Simulation summary

crystal & space group & case & theory & remark & result & measured \\
\hline
WReSSe$_{3}$ & #156 & - & PBE+D3(BJ) & - & mass density 9.271 g/cm^3; average nearest-neighbour interatomic distance 2.483 Å; unit-cell parameter a 3.254 Å; cell length c 12.48 Å; average distance from the W site to its 6 nearest neighbors 2.533 Å & - \\
Ta$_{4}$GeC$_{3}$ & #215 & - & GGA-PBE & - & mass density 10.54 g/cm^3; average nearest-neighbour interatomic distance 2.164 Å; unit-cell parameter a 5.081 Å; average distance from the Ta site to its 4 nearest neighbors 2.220 Å & - \\
CaPbSn$_{2}$O$_{6}$ & #38 & - & GGA-PBE & - & mass density 7.065 g/cm^3; average nearest-neighbour interatomic distance 2.155 Å; unit-cell parameter a 4.145 Å; unit-cell edge length b 8.103 Å; cell length c 8.127 Å; average distance from the Ca site to its 4 nearest neighbors 2.552 Å & - \\
HfSiC$_{2}$ & #115 & - & GGA-PBE & - & mass density 7.194 g/cm^3; average nearest-neighbour interatomic distance 2.008 Å; unit-cell parameter a 3.318 Å; cell length c 4.834 Å; average distance from the Hf site to its 4 nearest neighbors 2.155 Å & - \\
Sn$_{3}$SiO$_{8}$ & #12 & - & GGA-PBE & - & mass density 6.250 g/cm^3; average nearest-neighbour interatomic distance 1.921 Å; unit-cell parameter a 9.242 Å; unit-cell edge length b 6.224 Å; cell length c 4.731 Å; conventional unit-cell parameter β 90.07 degrees & - \\
AgCoAl$_{2}$ & #160 & - & GGA-PBE & - & mass density 6.112 g/cm^3; average nearest-neighbour interatomic distance 2.603 Å; unit-cell parameter a 2.837 Å; average distance from the Co site to its 12 nearest neighbors 2.715 Å & - \\
yttrium manganate (YMnO$_{3}$) & #146 & - & GGA-PBE & not the ground state & mass density 5.435 g/cm^3; average nearest-neighbour interatomic distance 2.010 Å; unit-cell parameter a 5.447 Å; cell length c 13.69 Å; average distance from the Mn site to its 6 nearest neighbors 2.028 Å & YMnO3 (hexagonal, P63cm): density 5.14 g/cm³ (single crystal) \\
Au2 Mo1 O6 Ti1 & P4/mmm & - & GGA-PBE & - & mass density 8.692 g/cm^3; average nearest-neighbour interatomic distance 2.068 Å; unit-cell parameter a 3.916 Å; cell length c 7.894 Å; average distance from the Au site to its 4 nearest neighbors 2.600 Å & - \\
Li2VSe2 & I222 & - & GGA-PBEsol & - & mass density 3.650 g/cm^3; average nearest-neighbour interatomic distance 2.503 Å; unit-cell parameter a 5.515 Å; unit-cell edge length b 5.985 Å; cell length c 12.28 Å & - \\
IrPtAu$_{2}$ & #187 & - & DFT-LDA & - & mass density 20.82 g/cm^3; average nearest-neighbour interatomic distance 2.752 Å; unit-cell parameter a 2.752 Å; cell length c 9.496 Å; average distance from the Ir site to its 12 nearest neighbors 2.797 Å & - \\
InGaAlSb$_{3}$ & #9 & - & r²SCAN & - & mass density 5.141 g/cm^3; average nearest-neighbour interatomic distance 2.687 Å; unit-cell parameter a 7.694 Å; unit-cell edge length b 13.35 Å; cell length c 7.685 Å; conventional unit-cell parameter β 109.2 degrees & - \\
Hf$_{4}$Cr$_{2}$BN & #164 & - & GGA-PBE & - & mass density 11.07 g/cm^3; average nearest-neighbour interatomic distance 2.447 Å; unit-cell parameter a 3.190 Å; cell length c 14.35 Å; average distance from the Cr site to its 12 nearest neighbors 3.026 Å & - \\
Ag$_{4}$CuNiIn$_{2}$ & #25 & - & GGA-PBE & - & mass density 9.464 g/cm^3; average nearest-neighbour interatomic distance 2.816 Å; unit-cell parameter a 4.682 Å; unit-cell edge length b 5.676 Å; cell length c 5.173 Å; average distance from the In site to its 12 nearest neighbors 2.904 Å & - \\
Cd$_{2}$PCl & #156 & - & r²SCAN & - & mass density 4.315 g/cm^3; average nearest-neighbour interatomic distance 2.542 Å; unit-cell parameter a 4.326 Å; cell length c 6.915 Å; average distance from the Cd site to its first coordination shell 2.493 Å & - \\
Cs2AgBiBr6 & P4/mmm & P4/mmm order with 33% unlike pairs & GGA-PBEsol & - & mass density 4.891 g/cm^3; average nearest-neighbour interatomic distance 2.978 Å & - \\
AgNi & #156 & - & GGA-PBEsol & - & mass density 10.12 g/cm^3; average nearest-neighbour interatomic distance 2.535 Å; unit-cell parameter a 2.701 Å; cell length c 8.647 Å; average distance from the Ni site to its 12 nearest neighbors 2.618 Å & - \\